compound & space group & system & theory & remark & result & expt. \\
\hline
Hf2SnPbO8 & C2, monoclinic & - & SOGGA & - & average high-frequency dielectric constant 5.719; n_avg (long-wavelength limit, mean over directions) 2.392 & - \\
HfTiSi2S8 & I-4m2 & - & r2SCAN & doubtful & average high-frequency dielectric constant 9.592; n_avg (long-wavelength limit, mean over directions) 3.097 & - \\
MgZn3S2Te2 & Amm2, orthorhombic & - & PBEsol & doubtful & average high-frequency dielectric constant 7.086; n_avg (long-wavelength limit, mean over directions) 2.662 & - \\
GaAlSe3 & Cc, monoclinic & - & r2SCAN+D3(BJ) & - & average high-frequency dielectric constant 6.008; n_avg (long-wavelength limit, mean over directions) 2.451 & - \\
K2LiInCl6 & P-3m1 & - & r2SCAN+D3(BJ)-ATM & - & average high-frequency dielectric constant 2.692; n_avg (long-wavelength limit, mean over directions) 1.641; signed birefringence (nε − nω) 0.002 & - \\
ilmenite-type calcium stannate & - & (0001)-plane biaxial strain: +2% & r2SCAN+D3(BJ)-ATM & - & average high-frequency dielectric constant 3.647; n_avg (long-wavelength limit, mean over directions) 1.910; signed birefringence (nε − nω) -0.110 & - \\
Cs2Na2HgSb2 & R-3m, rhombohedral & - & PBEsol & doubtful & average high-frequency dielectric constant 6.120; n_avg (long-wavelength limit, mean over directions) 2.474 & - \\
dolomite-type BaB2SnO6 & - & - & LDA & - & average high-frequency dielectric constant 3.212; n_avg (long-wavelength limit, mean over directions) 1.792; signed birefringence (nε − nω) -0.116 & - \\
Ba2SnOS3 & Immm, orthorhombic & - & PBEsol & doubtful & average high-frequency dielectric constant 6.625; n_avg (long-wavelength limit, mean over directions) 2.574 & - \\
PbTe (lead telluride) & P21/m, monoclinic & at 1.5 gigapascals & PBEsol & doubtful & average high-frequency dielectric constant 32.27; n_avg (long-wavelength limit, mean over directions) 5.681 & PbTe (Fm-3m) at ambient pressure: electronic permittivity 33 (approximate value), refractive index 5.5 (at 10600 nm, 298 K) \\
NaAg3SiSe4 & P-43m, cubic & - & PBEsol & doubtful & average high-frequency dielectric constant 5.746; n_avg (long-wavelength limit, mean over directions) 2.397 & - \\
LiIBr2 & P63/mmc, hexagonal & - & PBEsol & doubtful & average high-frequency dielectric constant 5.118; n_avg (long-wavelength limit, mean over directions) 2.262 & - \\
ZnSiN2 & I-42d & - & AK13 & - & average high-frequency dielectric constant 4.683; n_avg (long-wavelength limit, mean over directions) 2.164; signed birefringence (nε − nω) -0.025 & ZnSiN2 (Pna21): refractive index 2.179 (film, at 676.4 nm, in the basal plane, TE min guided mode, assumed to be n_x) \\
InAl3P2As2 & R3m & at 6 GPa & SOGGA & - & average high-frequency dielectric constant 9.411; n_avg (long-wavelength limit, mean over directions) 3.068; signed birefringence (nε − nω) 0.027 & - \\
BaPdO3 & P63mc, hexagonal & - & PBEsol & - & average high-frequency dielectric constant 5.746; n_avg (long-wavelength limit, mean over directions) 2.397 & - \\
Cs3KAu2AsP & Pm, monoclinic & - & r2SCAN & doubtful & average high-frequency dielectric constant 6.274; n_avg (long-wavelength limit, mean over directions) 2.505 & - \\
RbKBaSnI6 & R3, rhombohedral & - & r2SCAN & - & average high-frequency dielectric constant 3.590; n_avg (long-wavelength limit, mean over directions) 1.895; signed birefringence (nε − nω) 0.002 & - \\
RbKNaAs & F-43m, cubic & - & PBEsol & doubtful & average high-frequency dielectric constant 8.230; n_avg (long-wavelength limit, mean over directions) 2.869 & - \\
Zn4SeTe3 & Pmm2 & - & PBEsol & doubtful & average high-frequency dielectric constant 8.802; average lattice thermal conductivity at 300 K 11.29 W/m·K; lattice thermal conductivity (κxx + κyy + κzz)/3 at 300 K with one isotope per element 11.65 W/m·K; n_avg (long-wavelength limit, mean over directions) 2.967 & - \\
RbTaSI2Cl2 & C2, monoclinic & - & r2SCAN & - & average high-frequency dielectric constant 3.772; n_avg (long-wavelength limit, mean over directions) 1.942 & - \\
Sn2Se3S & C2 & - & PBEsol & doubtful & average high-frequency dielectric constant 7.757; n_avg (long-wavelength limit, mean over directions) 2.785 & - \\
KAgBr2 & P4/nmm, tetragonal & - & r2SCAN & - & average high-frequency dielectric constant 3.177; n_avg (long-wavelength limit, mean over directions) 1.782; signed birefringence (nε − nω) -0.061 & - \\
SrNiSeO6 & P312 & on the lattice of SrNiTeO6 & PBEsol & doubtful & average high-frequency dielectric constant 6.436; n_avg (long-wavelength limit, mean over directions) 2.537 & - \\
Mg2Al3GaO8 & R-3m & - & PBEsol & - & average high-frequency dielectric constant 3.274; n_avg (long-wavelength limit, mean over directions) 1.810; signed birefringence (nε − nω) 0.036 & - \\
Be4Zn3CdSe8 & P1, triclinic & - & r2SCAN & - & average high-frequency dielectric constant 5.998; n_avg (long-wavelength limit, mean over directions) 2.449 & - \\
CdHgZn2S4 & I-42m, tetragonal & - & EV93 & - & average high-frequency dielectric constant 5.927; n_avg (long-wavelength limit, mean over directions) 2.434 & - \\
Sr3CaS4 & Pm-3m & - & PBEsol & - & average high-frequency dielectric constant 4.940; n_avg (long-wavelength limit, mean over directions) 2.223; signed birefringence (nε − nω) 0.000 & - \\
MgTiF6 & C2/m & - & AK13 & - & average high-frequency dielectric constant 2.090; n_avg (long-wavelength limit, mean over directions) 1.446 & - \\
Sr5S4Se & C2/m, monoclinic & - & PBEsol & - & average high-frequency dielectric constant 4.963; n_avg (long-wavelength limit, mean over directions) 2.228 & - \\
K5AuI2Br2 & Cm, monoclinic & - & r2SCAN & - & average high-frequency dielectric constant 2.812; n_avg (long-wavelength limit, mean over directions) 1.677 & - \\
GaAlP2 & C2/m, monoclinic & - & AK13 & - & average high-frequency dielectric constant 8.768; n_avg (long-wavelength limit, mean over directions) 2.961 & - \\
Ba2Ag5LaSe5S & Cm & - & PBEsol & doubtful & average high-frequency dielectric constant 8.521; n_avg (long-wavelength limit, mean over directions) 2.919 & - \\